DFT results

- InGaZnO₄ in a low-density amorphous state at 5.53 g/cm³, O atom (bonded to 3 In; 2.70 Å from the defect) at an O vacancy (charge +2; the missing O was bonded to 2 In and 1 Ga; nearest metals In at 2.5 Å, Ga at 3.0 Å, In at 3.0 Å, Zn at 3.1 Å and In at 3.3 Å): r2SCAN meta-GGA (remark: such values missed their lab check; a learned potential made the glass) quadrupole coupling C_Q of ¹⁷O 6.12 MHz, field-gradient asymmetry η 0.18